transition-state theory on r2SCAN+rVV10 gives the reaction O-H* + Hf(NO3)4 → O-Hf(NO3)3* + HNO3 at a full inhibitor layer of bis(dimethylamino)dimethylsilane (bound by SiMe2(NMe2)2 + H* → SiC4H12N* + C2H7N; 1.7 per nm²), less one molecule per cell, on OH-terminated amorphous HfO₂ (6.7 OH nm⁻²) (lateral cell area 1.19 nm², under 10 Pa of gas) (remark: not checked against measurements; from a constrained structure, not a true saddle; one patch of a glass that a learned potential made; other bonds change too; with estimated vibrations) a base-10 logarithm of the per-site net rate in s⁻¹ at 150 °C, assuming no competing reactions of 4.1, a base-10 logarithm of the per-site net rate in s⁻¹ at 250 °C, assuming no competing reactions of 4.0 and a base-10 logarithm of the per-site net rate in s⁻¹ at 350 °C, assuming no competing reactions of 4.0.
optB88-vdW//r2SCAN+rVV10 gives an inhibitor layer of 2,2,6,6-tetramethyl-3,5-heptanedione (enol) (bound by Hthd → C11H19O2* + ½ H2) on bare TiN(100) (1.78 nm² cell) (remark: r2SCAN+rVV10 missed its lab check on layers' densities and losses) a ΔE per molecule added, θ = 0 → 0.6 nm⁻² of -2.51 eV.
transition-state theory on optB88-vdW//r2SCAN+rVV10 predicts that the reaction C2H3O2* + H2 → AcOH + H* at a full inhibitor layer of acetic acid (bound by AcOH + OH* → C2H3O2* + H2O; 3.4 per nm²) on amorphous WO3 with 4.1 OH per nm² (a model of tungsten's native oxide) (1.46 nm² cell, gas at 10 Pa) (remark: r2SCAN+rVV10 missed its lab check on layers' densities and losses; from a constrained structure, not a true saddle; one patch of a glass that a learned potential made; other bonds change too; the loss may only thin the layer; the reference surface relaxed to a lower form; with estimated vibrations) has a base-10 logarithm of the per-site net rate in s⁻¹ at 150 °C, assuming no competing reactions of -8.8, a base-10 logarithm of the per-site net rate in s⁻¹ at 250 °C, assuming no competing reactions of -6.4, a base-10 logarithm of the per-site net rate in s⁻¹ at 350 °C, assuming no competing reactions of -4.7 and a base-10 logarithm of the per-site net rate in s⁻¹ at 450 °C, assuming no competing reactions of -3.5.
transition-state theory on HSE06-D3(BJ)//r2SCAN+rVV10 gives the reaction Ru(chd)(CO)2* + H2 → Ru(chd)(CO)2(H2) (which leaves the surface) on amorphous MoO3 with 4.1 OH per nm² (a model of molybdenum's native oxide), carrying the product of Ru(chd)(CO)3 → Ru(chd)(CO)2* + CO (1.46 nm² cell, gas at 10 Pa) (remark: not checked against measurements; a spin crossing wasn't calculated; its electronic state is in doubt; no saddle was found; one patch of a glass that a learned potential made; the barrier from the intact adsorbed state is unknown; the precursor's own reaction is doubtful) a log10 of the fraction of impinging molecules that react at 250 °C of -5.7.
transition-state theory on optB88-vdW//r2SCAN+rVV10 gives the reaction Mo(CO)2(NO)* + H2 → Mo(CO)(NO)(H2)* + CO on β-Si3N4(0001) with 6.0 OH and 6.0 NH per nm², carrying the product of O-H* + Mo(MeCp)(CO)2(NO) → O-Mo(CO)2(NO)* + MeCpH (1.50 nm² cell, gas at 10 Pa) (remark: not checked against measurements; a higher saddle may lie on the way; the precursor's own reaction is doubtful; the saddle may be that of another motion; the slab has a lower form) a base-10 logarithm of the per-site net rate in s⁻¹ at 150 °C, assuming no competing reactions of -10.5, a base-10 logarithm of the per-site net rate in s⁻¹ at 250 °C, assuming no competing reactions of -7.7, a base-10 logarithm of the per-site net rate in s⁻¹ at 350 °C, assuming no competing reactions of -5.8 and a base-10 logarithm of the per-site net rate in s⁻¹ at 450 °C, assuming no competing reactions of -4.5.
transition-state theory on optB88-vdW//r2SCAN+rVV10 gives tetrakis(dimethylamido)hafnium adsorbed on a full inhibitor layer of benzoic acid (bound by PhCOOH → C7H5O2* + ½ H2; 2.0 per nm²) on clean tungsten (110) surface (lateral cell area 1.48 nm², under 10 Pa of gas) (remark: not checked against measurements; with estimated vibrations) a log10 of the equilibrium fractional coverage by the intact molecule at 250 °C, ignoring reactions of -5.9.
optB88-vdW//r2SCAN+rVV10 predicts that the reaction HfCp(NMe2)3 → Hf(C5H5)(NMe2)2* + NMe2* (HfCp(NMe2)3 = (cyclopentadienyl)tris(dimethylamido)hafnium) at a full inhibitor layer of butanoic acid (bound by nPrCOOH → C4H7O2* + ½ H2; 6.1 per nm²), less one molecule per cell, on clean copper (111) surface (1.48 nm² surface unit cell) (remark: not checked against measurements; a higher saddle may lie on the way; a surface atom is drawn up, over an unknown barrier; an unconfirmed saddle) has an apparent barrier (transition state vs. separated reactants) of 2.14 eV, a reaction barrier from the adsorbed state of 2.98 eV and a ΔE‡ shift of the TS level by the inhibitor (inhibited − uninhibited, best site on each) of 2.54 eV.
transition-state theory on optB88-vdW//r2SCAN+rVV10 gives the reaction O-H* + CCTBA → O-Co2(CO)6(C6H10·H)* (CCTBA = dicobalt hexacarbonyl tert-butylacetylene) at a full inhibitor layer of (dimethylamino)trimethylsilane (bound by SiMe3(NMe2) + H* → SiC3H9* + C2H7N; 2.8 per nm²) on amorphous SiO2 with 4.1 OH per nm² (1.45 nm² cell, gas at 10 Pa) (remark: not checked against measurements; a structure isn't fully relaxed; from a constrained structure, not a true saddle; one patch of a glass that a learned potential made; other bonds change too; the final products' energy is unknown; the slab has a lower form; with estimated vibrations) a base-10 logarithm of the per-site net rate in s⁻¹ at 150 °C, assuming no competing reactions of -43.5, a base-10 logarithm of the per-site net rate in s⁻¹ at 250 °C, assuming no competing reactions of -35.8 and a base-10 logarithm of the per-site net rate in s⁻¹ at 350 °C, assuming no competing reactions of -30.6.
optB88-vdW//r2SCAN+rVV10 predicts that the reaction Ru(tmm)(CO)3 → Ru(tmm)(CO)2* + CO* (Ru(tmm)(CO)3 = tricarbonyl(trimethylenemethane)ruthenium) at a full inhibitor layer of benzenethiol (bound by PhSH → C6H5S* + ½ H2; 1.9 per nm²), less one molecule per cell, on clean ruthenium (0001) surface (1.57 nm² surface unit cell) (remark: not checked against measurements; the inhibitors move aside, over an unknown barrier) has a ΔEr for forming the adsorbed products from the non-interacting reactants of -3.31 eV.